Formula, Symmetry, System, Theory, Remark, Result
PbB2S4, I422, -, WC, -, cell volume per atom 18.6 Å3/atom
CuAu-ordered AlGaN2, -, -, DFT-r2SCAN, -, volumetric mass density 4.746 g/cm3; average nearest-neighbor distance ⟨dNN⟩ 1.906 Å; mean separation ⟨d⟩ between gallium and its 4 closest neighbors 1.951 Å; mean separation ⟨d⟩ between aluminum and its 4 closest neighbors 1.891 Å
Rb3BiSe4, I-43m, -, DFT-PBEsol, -, cell volume per atom 34.9 Å3/atom
CeCoGe3, I4mm, -0.5% uniaxial strain along [100], DFT-PBEsol, -, lowest Γ-point phonon frequency excluding acoustic modes (imaginary reported as negative) 109.5 cm⁻¹
AlB3N4, P-4m2, -, DFT-HSE06, -, heat of formation -1.10 eV atom⁻¹
CaGaNbOs, F-43m, -, DFT-r2SCAN, doubtful, reciprocal of the direction-averaged inverse hole effective mass 0.871 m_e
C2SiTi, P3m1, P = 3 GPa, DFT-PBEsol, without LO-TO splitting, top zone-centre optical mode 731 cm⁻¹
Cd5SSe2Te2, P1, -, PET-OMAD-S (machine-learned potential), -, incompressibility 48 GPa